{"formula": "methylated amorphous SiO₂ with 2.8 Si-CH₃/nm² and 1.4 OH/nm² (model of SiOCH)", "case": "reaction Ru(tmm)(CO)3 → Ru(tmm)(CO)2* + CO (Ru(tmm)(CO)3 = tricarbonyl(trimethylenemethane)ruthenium) at a full inhibitor layer of tris(dimethylamino)(methyl)silane (bound by SiMe(NMe2)3 + H* → SiC5H15N2* + C2H7N; 0.7 per nm²), 1.45 nm² cell, gas at 10 Pa", "xc": "transition-state theory on rev-vdW-DF2//r²SCAN+rVV10", "remark": "not checked against measurements; one patch of a glass that a learned potential made; the slab may have a lower form; with estimated vibrations", "log10 of the net rate per site in s⁻¹, ignoring competing reactions (150 °C)": -18.5, "log10 of the net rate per site in s⁻¹, ignoring competing reactions (250 °C)": -15.1, "log10 of the net rate per site in s⁻¹, ignoring competing reactions (350 °C)": -12.8}